Rb3TlZn2F8 (P-3m1) by r2SCAN meta-GGA → average electron effective mass 0.74 m_e
CsTlFe2I8 (#147) by r2SCAN+U+rVV10 → average electron effective mass 14.00 m_e
RbAuF6 (#166) by r2SCAN meta-GGA → average electron effective mass 4.90 m_e
YF3 (#221) by r2SCAN meta-GGA → average electron effective mass 0.67 m_e
SbP2O7 (#4) by r2SCAN meta-GGA → average electron effective mass 1.80 m_e
Gd2WO6 (#13) by r2SCAN meta-GGA → average electron effective mass 5.60 m_e
C22H34O4 (#2) by r2SCAN+rVV10 → average electron effective mass 6.30 m_e
C9H17B9FeO2 (#2) by r2SCAN+rVV10 → average electron effective mass 13.00 m_e
SrAs2Se4 (#1) by r2SCAN+rVV10 → average electron effective mass 0.35 m_e
Ba2Br3Cl (Pn-3m) by r2SCAN+rVV10 → average electron effective mass 0.77 m_e
KNaSnF6 (#149) by r2SCAN meta-GGA → average electron effective mass 0.76 m_e
Tl3PmHo2Se6 (#12) by r2SCAN+rVV10 → average electron effective mass 0.75 m_e
TlAgNpSe3 (#63) by r2SCAN+rVV10 → average electron effective mass 4.70 m_e
AcMgTcO6 (P312) by r2SCAN meta-GGA → average electron effective mass 1.30 m_e
NaSn3SbTe5 (#160) by r2SCAN+rVV10 → average electron effective mass 0.26 m_e
A-site-ordered spinel LiGaCr4S8 by r2SCAN meta-GGA → average electron effective mass 0.52 m_e
Sc2TiVO6 (#146) by r2SCAN+U → average electron effective mass 18.00 m_e
Al17O21N3 (#1) by r2SCAN meta-GGA → average electron effective mass 0.40 m_e
CuGaP2Cl4 (#68) by r2SCAN+rVV10 → average electron effective mass 7.90 m_e
K2LaYTe4 (#10) by r2SCAN+rVV10 → average electron effective mass 0.59 m_e
CsRbSiO3 (C2/m) by r2SCAN meta-GGA → average electron effective mass 0.42 m_e
KNbO(SeO3)2 (#36) by r2SCAN+rVV10 → average electron effective mass 2.60 m_e
ordered W0.25Mo0.75S2 (#187) by r2SCAN+rVV10 → average electron effective mass 0.76 m_e
Li2UV2S6 (#12) by r2SCAN meta-GGA → average electron effective mass 4.20 m_e